Simulation summary

single gas-phase pair of neutral Br and Zr atoms, lowest unrestricted SCF solution located / scalar-relativistic LDA (remark: unlike r2SCAN's) / number of unpaired electrons (nα − nβ) at r = 0.45 Å: 1 / number of unpaired electrons (nα − nβ) at r = 1.4 Å: 1
MoF6/rutile SnO2(110), hydroxylated (terminal OH: 4.7 nm⁻², bridging OH: 4.7 nm⁻²), undissociated, 0.78 molecules/nm² / r2SCAN+rVV10 / adsorbate charge state from Bader charge analysis (net charge, electron gain negative): -0.28 e / vacuum-level change caused by the adsorbate: 0.77 eV
single gas-phase pair of neutral Cr and Ga atoms, lowest-energy state found, with respect to the isolated atoms / scalar-relativistic r2SCAN (remark: not checked against measurements) / two-body interaction energy at 0.6 Å separation: 651.4 eV / two-body interaction energy at 0.7 Å separation: 381.2 eV / two-body interaction energy at 0.8 Å separation: 236.7 eV / two-body interaction energy at 0.9 Å separation: 150.2 eV / two-body interaction energy at 1 Å separation: 95.27 eV / two-body interaction energy at 1.1 Å separation: 60.83 eV
HfO2/Si(001) interface with a nearby oxygen vacancy, 0.3 Å inside amorphous HfO2 from interface 1 between HfO2 and the upper (001) surface of Si, site with 1 Hf + 2 Si coordination / HSE06 (remark: one site in one model) / M_tot (spin) for charge state +2: 0.00 Bohr magnetons / min. Si-Hf distance across vacancy (charge state +2): 4.24 Å
amorphous InGaZnO4 (cooled at 3 K/ps), H atom (of a hydroxyl; nearest O at 0.984 and 1.66 Å; its O has Zn at 1.95 Å (which has 4 O), In at 2.17 Å (4 O)) at interstitial H (charge -1; as a hydroxyl; nearest metals Ga at 2.5 Å, Zn at 2.5 Å, In at 2.6 Å, In at 2.6 Å and Zn at 3.3 Å) / HSE06 on r2SCAN geometries (remark: such values missed their lab check, which had only other elements; a learned potential made the glass; it may ionize in a larger cell; metals trap two of the electrons, and in HSE06 such forms are almost never as stable as charge +1) / ²H NMR quadrupolar coupling parameter C_Q: 0.230 MHz / asymmetry parameter η of the electric field gradient tensor: 0.04
gas-phase reaction MoCl5(py) → MoCl5 + pyridine, py: pyridine / PBE0-D3(BJ) (remark: this method missed its lab check) / bond-breaking enthalpy at 298 K: 106.4 kJ mol⁻¹ / reaction entropy at 298 K and 1 bar: 170 J/(mol K)
NiSi(010) without adsorbates, in the Pnma convention that takes b as the shortest axis, tricarbonyl(trimethylenemethane)ruthenium adsorbed on a full inhibitor layer of aniline (bound by aniline → C6H6N* + H*; 2.7 per nm²), 1.13 nm² supercell / transition-state theory on optB88-vdW//r2SCAN+rVV10 (remark: not checked against measurements; the slab has a lower form; with estimated vibrations) / activation energy for molecular desorption from the Arrhenius equation at 250 °C: 0.86 eV / log10 k_des (k_des in s⁻¹) for desorption of the intact molecule at 150 °C: 7.3 / log10 k_des (k_des in s⁻¹) for desorption of the intact molecule at 250 °C: 9.3 / log10 k_des (k_des in s⁻¹) for desorption of the intact molecule at 350 °C: 10.6
outward H diffusion at RhAl(110) (Al/Rh termination), 1.3 at./nm² of H, subsurface-to-surface migration between the most stable sites, starting depth up to 2.15 Å / r2SCAN+rVV10 on rescaled rev-vdW-DF2 geometries (remark: not checked against measurements) / overall activation barrier Ea (not ZPE-corrected): 0.01 eV